Relaxed structures from a DFT study of a Ga vacancy near the interface of SiO2 on the polar faces of GaN

They can include metastable forms and reference structures, such as a clean host or a free molecule. Learned potentials proposed many of the starting structures, and made any amorphous part.

A periodic cell (Ga157H12N150O146Si66, charge +2, net moment 1 μB), relaxed in HSE06:
531
Lattice="11.0371 11.4701 0 -11.9201 11.4701 0 0.483 -0.349 25.1699" pbc="T T T"
N 2.28 8.878 0.323
N -9.15 8.888 0.438
N -3.009 7.246 0.512
N -3.445 18.741 0.479
Ga 4.098 9.459 0.623
N -6.863 11.162 0.619
N -2.096 4.21 0.685
N 0.118 6.524 0.709
N -6.049 8.046 0.696
N 5.441 8.055 0.689
N -2.521 15.713 0.725
N 5.812 16.358 0.735
N 2.806 17.231 0.713
N -0.295 17.988 0.725
N 3.279 5.824 0.786
N -0.753 9.6 0.844
N 7.718 10.444 0.787
N 1.471 11.942 0.846
N -5.688 16.471 0.844
N -1.19 21.077 0.833
N -1.141 1.23 0.905
N 1.041 3.52 0.858
N -3.739 10.41 0.856
N -10.001 11.977 0.859
N -1.585 12.711 0.905
N 6.738 13.39 0.888
N -4.718 13.473 0.921
N 0.589 14.97 0.86
N -7.782 14.249 0.988
N 3.663 14.172 0.96
Ga 1.878 7.095 1.236
Ga -7.385 9.391 1.222
Ga -0.352 4.767 1.347
Ga -3.463 5.462 1.252
Ga -1.23 7.772 1.257
Ga -4.271 8.599 1.327
Ga -10.423 10.13 1.323
Ga 1.049 10.111 1.3
Ga -3.885 16.974 1.283
Ga 1.466 18.571 1.268
Ga -1.633 19.248 1.268
Ga -2.499 2.456 1.421
Ga 2.791 4.048 1.449
Ga -6.461 6.233 1.367
Ga 7.242 8.62 1.374
Ga -5.146 11.645 1.394
Ga -8.175 12.402 1.368
Ga -2.925 13.955 1.444
Ga 2.344 15.5 1.431
Ga -0.771 16.254 1.377
Ga 0.589 1.745 1.504
Ga 5.022 6.359 1.515
Ga -2.009 10.944 1.494
Ga 9.474 10.93 1.499
N 4.518 10.998 1.495
Ga 6.342 11.601 1.48
Ga 3.223 12.393 1.512
Ga 0.139 13.207 1.5
Ga 5.434 14.671 1.528
Ga -6.027 14.738 1.571
N -3.405 5.533 3.244
N 1.904 7.066 3.235
N -1.217 7.811 3.247
N 7.368 8.619 3.217
N -7.366 9.357 3.221
N 1.489 18.552 3.247
N -1.602 19.263 3.244
N -0.315 4.752 3.307
N -6.471 6.29 3.308
N -4.275 8.581 3.278
N -10.426 10.108 3.279
N 1.09 10.089 3.276
N -8.218 12.408 3.344
N -0.751 16.219 3.328
N -3.84 17.009 3.269
N 0.613 1.72 3.419
N -2.49 2.491 3.372
N 2.794 4.03 3.381
N -2.041 10.886 3.416
N 9.469 10.902 3.412
N -5.154 11.647 3.352
N 6.441 11.682 3.414
N 0.151 13.168 3.421
N -2.958 13.948 3.394
N 5.439 14.694 3.441
N 2.336 15.5 3.365
N 3.184 12.481 3.455
N -6.047 14.763 3.478
N 4.994 6.509 3.612
Ga 0.082 6.527 3.912
Ga -2.977 7.295 3.938
Ga -6.053 8.085 3.923
Ga -9.11 8.85 3.932
Ga 4.649 11.352 3.882
Ga -0.285 18.019 3.908
Ga -3.391 18.796 3.899
Ga -1.152 21.037 3.932
Ga -1.163 1.207 4.021
Ga 1.013 3.502 4.003
Ga -2.09 4.28 3.959
Ga -5.147 5.037 3.979
Ga 3.177 5.789 4.021
Ga -0.757 9.572 3.953
Ga 7.691 10.301 3.965
Ga -3.837 10.358 3.973
Ga -6.919 11.114 3.967
Ga -9.988 11.878 3.969
Ga 1.452 11.887 4.028
Ga -1.628 12.683 4.034
Ga -4.721 13.427 4.021
Ga 6.815 13.462 4.042
Ga -7.818 14.186 4.029
Ga 0.574 14.973 4.001
Ga -2.524 15.75 3.971
Ga 2.793 17.288 3.95
Ga 2.124 8.727 4.068
Ga 3.647 14.261 4.059
Ga -5.544 16.553 4.064
N 4.901 7.79 4.279
N 5.291 7.875 5.646
N 4.55 11.061 5.821
N 0.986 3.463 5.929
N -2.106 4.258 5.908
N -5.165 5.019 5.924
N 3.186 5.733 5.938
N 0.123 6.53 5.875
N -2.968 7.291 5.896
N -6.044 8.065 5.893
N -9.118 8.841 5.892
N 2.319 8.818 5.927
N -0.725 9.567 5.897
N -3.833 10.336 5.924
N 7.633 10.305 5.917
N -6.924 11.102 5.927
N -10.021 11.862 5.919
N 0.571 14.941 5.929
N -2.534 15.721 5.919
N 2.799 17.247 5.895
N -0.298 17.999 5.879
N -3.399 18.73 5.876
N -1.165 21.034 5.888
N 1.444 11.852 5.953
N -1.625 12.647 5.975
N 9.84 12.639 5.966
N -4.735 13.391 5.952
N 6.738 13.406 5.962
N -7.84 14.169 5.971
N 3.65 14.185 5.987
N -5.594 16.451 5.981
Ga -2.528 2.464 6.549
Ga -0.337 4.731 6.543
Ga -1.214 7.801 6.547
Ga 7.207 8.515 6.463
Ga 4.114 9.292 6.49
Ga 9.422 10.816 6.536
Ga 6.329 11.597 6.533
Ga 3.216 12.367 6.537
Ga -2.973 13.934 6.548
Ga -0.758 16.213 6.535
Ga 1.476 18.523 6.508
Ga -1.637 19.267 6.525
Ga 0.59 1.668 6.57
Ga 2.728 3.959 6.589
Ga -3.421 5.523 6.597
Ga 4.955 6.169 6.602
Ga -6.486 6.288 6.575
Ga 1.884 7.005 6.561
Ga -4.287 8.56 6.573
Ga -7.359 9.322 6.576
Ga 0.989 10.106 6.623
Ga -2.064 10.836 6.553
Ga -5.158 11.605 6.574
Ga -8.266 12.362 6.565
Ga 0.152 13.166 6.589
Ga -6.053 14.665 6.583
Ga 5.431 14.712 6.578
Ga 2.313 15.488 6.577
Ga -3.841 16.979 6.612
Ga 0.579 21.557 6.572
N 7.163 8.531 8.444
N 1.489 18.517 8.432
N 0.603 1.662 8.522
N 2.709 3.996 8.517
N -0.34 4.713 8.479
N 4.978 6.257 8.533
N 1.919 7.036 8.46
N -1.215 7.799 8.492
N -4.277 8.559 8.534
N -7.348 9.316 8.547
N 4.137 9.294 8.459
N -2.037 10.81 8.496
N 9.429 10.802 8.481
N -5.152 11.607 8.526
N 6.315 11.602 8.484
N -8.278 12.366 8.512
N 3.21 12.361 8.482
N 0.17 13.142 8.534
N -2.995 13.923 8.471
N 8.482 13.924 8.467
N -6.078 14.689 8.52
N 5.409 14.704 8.511
N 2.278 15.484 8.506
N -0.775 16.184 8.475
N 4.552 17.745 8.535
N -1.662 19.266 8.478
N 0.573 21.56 8.546
N -3.444 5.512 8.556
N 1.017 10.089 8.568
N -3.885 16.971 8.563
Ga 0.143 6.515 9.023
Ga -1.649 12.643 9.024
Ga 9.823 12.633 9.011
Ga -0.282 17.991 8.998
Ga -2.111 4.22 9.138
Ga 2.345 8.792 9.132
Ga 7.661 10.321 9.118
Ga -6.93 11.13 9.13
Ga 4.548 11.116 9.092
Ga -4.75 13.412 9.142
Ga 6.722 13.411 9.119
Ga -7.872 14.186 9.079
Ga 3.612 14.196 9.053
Ga -2.54 15.688 9.138
Ga 1.894 20.267 9.142
Ga 0.963 3.448 9.204
Ga 3.204 5.754 9.197
Ga -2.97 7.285 9.206
Ga -6.015 8.028 9.209
Ga 5.455 8.014 9.186
Ga -0.736 9.54 9.226
Ga -3.802 10.341 9.172
Ga -10.015 11.86 9.232
Ga 1.473 11.871 9.233
Ga 0.537 14.935 9.201
Ga 5.824 16.46 9.249
Ga 2.777 17.248 9.182
Ga -3.416 18.753 9.172
Ga -1.173 21.009 9.199
Ga -5.651 16.442 9.251
N 0.216 6.514 10.881
N 9.786 12.646 10.883
N -1.685 12.651 10.895
N 3.544 14.221 10.933
N -0.222 17.988 10.861
N -7.938 14.223 10.957
N -2.128 4.202 11.071
N 3.222 5.756 11.109
N 2.385 8.797 11.072
N -3.734 10.367 11.115
N 7.73 10.351 11.07
N -6.944 11.147 11.108
N 4.531 11.138 11.069
N -4.794 13.424 11.084
N 6.679 13.414 11.062
N -2.563 15.673 11.071
N 2.786 17.235 11.1
N -3.419 18.741 11.149
N 1.932 20.269 11.087
N 0.886 3.42 11.217
N -2.971 7.267 11.178
N -5.995 8.05 11.224
N 5.479 8.043 11.196
N -0.689 9.481 11.249
N 0.455 14.898 11.216
N -1.133 20.951 11.235
N -9.995 11.871 11.284
N 1.492 11.874 11.277
N -5.707 16.421 11.253
N 5.773 16.422 11.255
Ga -7.352 9.338 11.473
Ga 4.134 9.337 11.47
Ga -0.383 4.836 11.62
Ga -0.817 16.314 11.608
Ga 0.425 1.559 11.704
Ga -1.136 7.589 11.685
Ga -1.94 10.907 11.684
Ga 9.528 10.897 11.654
Ga -5.12 11.627 11.701
Ga 6.356 11.616 11.669
Ga -8.175 12.51 11.742
Ga 3.311 12.513 11.724
Ga -0.007 13.04 11.707
Ga -2.997 13.883 11.667
Ga 8.474 13.877 11.653
Ga -6.203 14.582 11.73
Ga 5.276 14.582 11.71
Ga -1.579 19.062 11.655
Ga 2.707 3.986 11.798
Ga -3.463 5.446 11.776
Ga 1.893 6.998 11.781
Ga 2.279 15.466 11.784
Ga -3.901 16.92 11.763
Ga 1.45 18.469 11.779
Ga -4.211 8.619 11.886
Ga 7.266 8.615 11.865
Ga 1.097 10.029 11.905
Ga 0.65 21.498 11.918
Ga 4.91 6.26 11.961
Ga 4.468 17.736 11.964
O -1.306 17.521 13.047
O -0.859 6.039 13.066
O -0.954 11.805 13.178
O 10.497 11.787 13.167
O -7.042 13.517 13.206
O 4.429 13.514 13.189
H 2.712 3.927 13.325
H 1.675 6.951 13.294
H 2.304 15.399 13.312
H 1.224 18.403 13.291
O -5.275 11.309 13.438
O 6.179 11.286 13.405
O -2.974 13.458 13.424
O 8.489 13.453 13.412
O -3.298 5.303 13.562
O 1.473 9.738 13.642
O -3.743 16.786 13.552
O -4.078 8.947 13.674
O 7.385 8.942 13.656
O -9.998 9.765 13.659
O 4.775 6.39 13.781
O 4.335 17.85 13.785
Si -2.093 12.398 14.248
Si 9.367 12.39 14.236
Si -2.323 17.048 14.24
Si -1.882 5.571 14.255
Si -4.405 10.363 14.396
Si 7.049 10.356 14.381
O -2.975 11.119 14.729
O 8.472 11.12 14.724
Si -6.974 13.885 14.812
Si 4.497 13.888 14.796
O 3.134 8.054 14.94
Si -9.093 9.487 14.947
Si 2.364 9.472 14.94
O -5.879 15.099 14.888
O 5.604 15.089 14.877
O 2.695 19.529 14.931
O -1.346 4.239 14.968
O -7.92 10.617 14.96
O 3.526 10.616 14.954
O -1.785 15.716 14.953
Si 3.915 6.653 15.124
Si 3.477 18.13 15.125
O 2.81 5.46 15.314
O -1.869 6.81 15.293
O -8.429 14.362 15.323
O 3.049 14.371 15.319
O 2.371 16.939 15.33
O -2.308 18.285 15.281
O -0.908 1.667 15.447
O -1.34 13.149 15.462
O 0.966 3.485 15.695
O -5.368 10.246 15.707
O 6.081 10.244 15.692
O -6.502 12.66 15.736
O 4.962 12.656 15.716
O 0.526 14.971 15.684
Si -0.6 3.185 15.933
Si 2.48 4.001 15.927
Si -1.039 14.674 15.931
Si 2.039 15.478 15.932
O -4.113 5.804 16.043
Si -6.738 11.071 15.976
Si 4.712 11.073 15.96
O -4.56 17.291 16.04
Si -5.155 15.766 16.177
Si 6.32 15.754 16.172
O 1.488 9.562 16.279
O 1.09 21.059 16.301
Si -3.413 18.395 16.44
O -6.696 6.762 16.534
O 4.774 6.753 16.538
Si -2.977 6.915 16.452
O -3.328 8.487 16.671
O 8.176 8.503 16.656
O -4.028 14.75 16.713
O 7.437 14.728 16.718
O -1.028 9.843 16.834
O -1.424 21.318 16.835
O -6.3 15.893 17.32
O 5.164 15.888 17.303
O -1.15 3.312 17.47
O 2.629 4.089 17.511
Si -2.499 9.626 17.485
Si 0.444 9.572 17.477
Si 9.022 9.631 17.467
O -7.24 10.803 17.489
O 4.191 10.827 17.474
O -1.583 14.813 17.467
O 2.173 15.548 17.52
Si 0.047 21.062 17.499
O -3.4 10.952 17.685
O 8.115 10.956 17.671
Si 4.817 17.381 17.849
Si 5.258 5.913 17.859
O -2.38 6.443 17.879
O -2.821 17.928 17.87
Si -2.675 3.174 18.051
Si -3.107 14.657 18.05
O 0.492 8.149 18.273
O 0.1 19.639 18.293
O -10.608 10.802 18.525
O 0.853 10.781 18.495
O -4.892 6.396 18.69
O 6.586 6.412 18.7
O -3.35 13.272 18.826
O 8.113 13.261 18.84
Si 2.732 4.846 18.911
O 4.047 5.801 18.92
Si 2.296 16.315 18.915
O 3.608 17.268 18.909
O -2.125 9.18 19.003
O 9.383 9.195 18.993
Si -7.054 11.296 19.017
Si 4.41 11.28 19.008
Si -3.928 11.776 18.992
Si 7.549 11.761 18.966
O -3.133 4.331 19.098
Si -3.363 5.938 19.066
O 5.962 11.696 19.113
O -3.568 15.817 19.098
Si -3.797 17.422 19.06
O 1.436 5.779 19.174
O -5.515 11.746 19.159
O 1.007 17.252 19.195
O -7.936 12.635 19.274
O 3.544 12.605 19.357
Si 0.944 7.268 19.554
Si 0.561 18.759 19.575
O 2.871 3.646 19.964
O 4.017 9.992 19.965
O -7.485 10.065 20.008
Si 0.702 11.33 20.012
O 2.466 15.114 19.969
Si -10.747 11.32 20.057
O 2.214 8.021 20.221
O 1.142 12.872 20.227
O 1.844 19.481 20.234
O 1.658 1.371 20.319
Si -2.076 10.085 20.348
Si 9.426 10.105 20.331
O 8.089 11.024 20.333
O -3.352 11.063 20.337
Si -8.794 13.563 20.292
Si 2.623 13.555 20.307
O -2.906 6.59 20.465
O -0.812 11.081 20.478
O 10.656 11.133 20.466
O -3.326 18.088 20.451
O -0.282 7.104 20.618
O -0.687 18.619 20.626
Si -8.626 9.358 20.927
Si 2.814 9.361 20.868
O -9.86 10.398 21.036
O 1.667 10.48 20.992
Si -1.733 7.345 21.28
Si -2.146 18.843 21.263
O -2.017 8.931 21.462
O -2.461 20.428 21.453
O -7.94 13.679 21.662
O 3.331 13.62 21.769
O 5.003 11.662 21.894
O 3.213 8.97 22.418
O -6.543 11.547 22.356
O -8.228 8.936 22.454
Si 4.384 12.911 22.74
O -1.821 6.764 22.822
Ga 6.001 10.59 22.806
Si -7.064 12.985 22.807
O -2.247 18.279 22.806
O 1.083 7.634 23.422
O -5.729 8.994 23.435
O -0.412 4.587 23.532
O 5.571 13.668 23.525
O 4.492 15.938 23.504
O 0.695 19.163 23.534
O -1.675 2.216 23.625
O -3.125 4.36 23.604
O 4.947 4.515 23.562
O 6.998 6.646 23.558
O 7.451 11.199 23.566
O -5.853 13.755 23.579
O -2.073 13.765 23.633
O -0.864 16.143 23.555
O 1.911 16.546 23.564
O 1.167 1.226 23.747
O 2.365 5.1 23.662
O -4.468 6.607 23.667
Si 2.204 8.719 23.692
O -3.557 15.934 23.716
O 4.338 6.951 23.773
O -3.115 8.698 23.841
O 8.235 8.682 23.778
O 5.523 9.149 23.795
O 1.535 10.194 23.849
Ga -5.849 10.736 23.792
O -1.535 10.72 23.846
O 9.978 10.652 23.847
O -4.109 11.277 23.831
O 0.789 12.708 23.768
O 3.877 18.392 23.799
Si 1.874 20.206 23.78
Ga 0.75 5.902 23.911
Si -2.928 7.116 23.943
O -9.778 10.246 23.878
O 3.44 12.154 23.891
Ga 6.163 15.452 23.948
Ga 0.356 17.411 23.936
Si -3.359 18.569 23.928
Si -1.686 3.762 24.029
O -8.185 12.561 23.968
Ga -5.306 15.495 24.014
Ga -0.566 0.909 24.108
Si 3.824 5.438 24.146
Si -5.716 7.588 24.096
Si 5.789 7.563 24.109
Ga -0.991 12.425 24.097
Si -2.104 15.297 24.078
Si 3.364 16.873 24.086
Si 8.508 10.19 24.23
Si -3.002 10.232 24.257
Si 1.924 11.708 24.251
Si -9.561 11.789 24.272
H 1.544 3.106 25.007
H -0.331 9.384 25
H 7.179 13.014 25.036
H 1.08 14.566 25.009
H -0.75 20.843 24.988
H -4.277 13.084 25.067
H 4.239 13.794 25.116
H -7.218 13.906 25.143
